HSE06 hybrid DFT gives HfK<sub>2</sub>S<sub>6</sub>Sc<sub>2</sub> (space group C2/m) a computed band gap of 2.6 eV.
r2SCAN meta-GGA predicts that CoMg<sub>2</sub>Sn<sub>2</sub> (space group P2<sub>1</sub>/m) has a field gradient Vzz (Co) of 1.93 ×10²¹ V/m², a field gradient's asymmetry (Co) of 0.28, a quadrupole coupling size (Co) of 19.6 MHz and a highest NQR line (Co) of 4.17 MHz.
r2SCAN meta-GGA predicts that BaO<sub>7</sub>P<sub>2</sub>Sr (space group Pnma) has an electron mass (along c) of 0.54 m_e, an electron mass (along b) of 0.55 m_e and an electron mass (along a) of 0.56 m_e.
r2SCAN + spin-orbit coupling gives C<sub>10</sub>H<sub>7</sub>Cl<sub>2</sub>NO (space group P-1) a valence spin splitting of 0.00 meV, a valence spin splitting coefficient α of 0.00 eV Å, a conduction spin splitting of 0.00 meV and a conduction spin splitting coefficient α of 0.00 eV Å.
r2SCAN shifted to the HSE06 gap gives Cu<sub>3</sub>Na<sub>2</sub>P<sub>2</sub>Rb (space group R-3m) a refractive index at long wavelengths of 2.95, an electronic permittivity of 8.68, a refractive index at 589 nm of 3.97, a birefringence at long wavelengths of 0.443, a birefringence at 589 nm of 1.392 and an onset of direct absorption at 1 per μm of 1.33 eV.
r2SCAN meta-GGA predicts that Ba<sub>2</sub>In<sub>4</sub>PtRh (space group Amm2) has a resistivity times mean free path along worst axis of 23.9 ×10⁻¹⁶ Ω m².
r2SCAN meta-GGA gives AlCCr<sub>3</sub> (space group Pm-3m) an electrons per atom (filled shells, Cr 3d) of 5.1, a band centre from the Fermi level (filled shells, Cr 3d) of -2.23 eV, an electrons per atom (filled shells, Al 3p) of 2.3, a band centre from the Fermi level (filled shells, Al 3p) of -2.94 eV, an electrons per atom (filled shells, C 2p) of 3.3 and a band centre from the Fermi level (filled shells, C 2p) of -4.82 eV.
r2SCAN meta-GGA predicts that AgScSe<sub>2</sub> (space group R3m) has a mean Bader charge (Ag) of 0.36 e, a mean Bader charge (Sc) of 1.80 e and a mean Bader charge (Se) of -1.08 e.
r2SCAN meta-GGA predicts that AlMgN<sub>2</sub>Ti<sub>4</sub> (space group P-6m2) has a reflectance (450 nm) of 48 %, a reflectance (550 nm) of 48 %, a reflectance (633 nm) of 48 % and a reflectance (650 nm) of 47 %.
r2SCAN+rVV10 gives AuBaTe<sub>3</sub>V (space group P2<sub>1</sub>/m) a resistivity times mean free path along worst axis of 424 ×10⁻¹⁶ Ω m² and a spin polarisation of current of 11 %.
r2SCAN meta-GGA gives Ge<sub>2</sub>Ir<sub>2</sub>Pr (space group P4/nmm) a volume of 18 Å³ per atom.
Experiment gives SiO2 (amorphous) a Poisson's ratio of 0.17. Experiment gives SiO2 (amorphous, fused silica) a Young's modulus of 72 GPa (298 K) and a bulk modulus of 38 GPa. Experiment gives SiO2 (amorphous, glass) a shear modulus of 31 GPa. Experiment gives SiO2 (hexagonal) a density of 2650 kg/m³ (298 K). r2SCAN meta-GGA predicts that silica (SiO<sub>2</sub>) (space group P2<sub>1</sub>/c) has a shear modulus of 21.8 GPa, a Young's modulus of 42.4 GPa, a Poisson ratio of -0.03, a density of 2.34 g/cm³, a hydrostatic bulk modulus of 12.3 GPa and a universal anisotropy index of 2.9.
r2SCAN meta-GGA predicts that Ti3C2S (space group P63/mmc) has a shear modulus of 156 GPa, a Young's modulus of 374 GPa, a Poisson ratio of 0.20, a density of 4.73 g/cm³, a hydrostatic bulk modulus of 208 GPa and a universal anisotropy index of 0.02.
r2SCAN meta-GGA predicts that Cu<sub>2</sub>Ga<sub>9</sub>Sc<sub>3</sub> (space group Immm) has a unscreened plasma energy of free electrons of 3.80 eV, a least unscreened plasma energy over polarisations of 3.24 eV, a lowest plasmon of 14.81 eV, a sunlight absorbed by an opaque piece of 38 %, a daylight through a 10 nm film of 15 % and a width of hyperbolic range of 0.00 eV.
r2SCAN+rVV10 predicts that Rb2FeGaSe4 (space group Fddd) has a net magnetic moment of 0.0 μB per atom.
r2SCAN shifted to the HSE06 gap predicts that h-magnesium oxide has an onset of direct absorption at 1 per μm of 5.11 eV, a computed onset above band gap of 0.07 eV, an onset of direct absorption at 10 per μm of 6.11 eV, a direct absorption at 589 nm of 0.00 per μm and an efficiency of an ideal solar cell 0.5 μm thick by direct absorption of 0.0 %.
r2SCAN+rVV10 gives BrHg<sub>2</sub>Sb (space group Pmma) an electrons per atom (filled shells, Br 4p) of 5.7 and a band centre from the valence band top (filled shells, Br 4p) of -2.03 eV.
r2SCAN meta-GGA predicts that N<sub>3</sub>YZr<sub>2</sub> (space group P-3m1) has an interband ε2 (3 eV) of 1.5 and an interband ε2 (5 eV) of 4.5.
r2SCAN meta-GGA gives HfP<sub>2</sub>Y (space group R-3m) a resistivity times mean free path along worst axis of 15.0 ×10⁻¹⁶ Ω m².
r2SCAN meta-GGA gives Au<sub>3</sub>Pd<sub>2</sub>Ti (space group P2<sub>1</sub>/m) an absorption of a small sphere in water (400 to 700 nm) of 10 μm²/μm³ and an absorption of a small sphere in water (700 to 1350 nm) of 3.7 μm²/μm³.
r2SCAN+U shifted to the HSE06 gap predicts that CsCePdCl<sub>6</sub> (space group C2) has a refractive index at long wavelengths of 1.70, an electronic permittivity of 2.89, a refractive index at 589 nm of 1.73, a birefringence at long wavelengths of 0.147, a birefringence at 589 nm of 0.164 and a Abbe number of 27.
r2SCAN meta-GGA predicts that Hf6Zn5Ga (space group Immm) has a unscreened plasma energy of free electrons of 3.19 eV, a least unscreened plasma energy over polarisations of 3.09 eV, a lowest plasmon of 16.15 eV, a sunlight absorbed by an opaque piece of 45 %, a daylight through a 10 nm film of 17 % and a width of hyperbolic range of 0.00 eV.
r2SCAN+rVV10 predicts that Ac<sub>2</sub>Na<sub>3</sub>NdTe<sub>6</sub> (space group C2/m) has a volume of 35 Å³ per atom.
r2SCAN meta-GGA predicts that Co<sub>3</sub>GaZr<sub>2</sub> (space group P6<sub>3</sub>/mmc) has a mean interband ε2 from 800 to 2500 nm of 52.
r2SCAN meta-GGA predicts that Ge<sub>2</sub>Ru<sub>2</sub>Sm (space group I4/mmm) has a shear modulus of 69.1 GPa, a Young's modulus of 178 GPa, a Poisson ratio of 0.29, a density of 9.20 g/cm³, a hydrostatic bulk modulus of 141 GPa and a universal anisotropy index of 0.14.
r2SCAN meta-GGA predicts that B<sub>2</sub>Fe<sub>5</sub>SiTi<sub>2</sub> (space group P4/mbm) has a mean Bader basin volume (Ti) of 8.8 Å³, a mean Bader basin volume (Fe) of 11.3 Å³, a mean Bader basin volume (Si) of 11.8 Å³ and a mean Bader basin volume (B) of 8.1 Å³.
r2SCAN meta-GGA gives Al<sub>4</sub>NiY (space group Cmcm) a states at the Fermi level per eV per atom of its element (Y 4d) of 0.52, a states at the Fermi level per eV per atom of its element (Ni 3d) of 0.27 and a states at the Fermi level per eV per atom of its element (Al 3p) of 0.22.
r2SCAN+U+rVV10 shifted to the HSE06 gap predicts that Ag<sub>2</sub>Br<sub>4</sub>Fe (space group I-42m) has a refractive index at 589 nm (across c) of 1.98 and a refractive index at 589 nm (along c) of 2.02.
r2SCAN meta-GGA predicts that Eu<sub>4</sub>MgO<sub>12</sub>Ti<sub>3</sub> (space group P-1) has a states at the Fermi level per eV per atom of its element (Eu 5d) of 0.026, a states at the Fermi level per eV per atom of its element (Eu 4f) of 4.75, a states at the Fermi level per eV per atom of its element (Ti 3d) of 0.071 and a states at the Fermi level per eV per atom of its element (O 2p) of 0.065.
r2SCAN meta-GGA gives Mo<sub>3</sub>V<sub>4</sub>W<sub>4</sub> (space group C2/m) an elastic constant (C11) of 383 GPa, an elastic constant (C12) of 185 GPa, an elastic constant (C13) of 218 GPa, an elastic constant (C22) of 387 GPa, an elastic constant (C23) of 211 GPa and an elastic constant (C33) of 368 GPa.
r2SCAN+rVV10 gives Cl<sub>6</sub>Cs<sub>2</sub>NaYb (space group Fm-3m) a net magnetic moment of 0.0 μB per atom.
r2SCAN meta-GGA predicts that Sr2Mg6Au3 (space group P-62m) has a nearest neighbours (Mg–Au) of 2.67 Å and a nearest neighbours (Sr–Au) of 3.46 Å.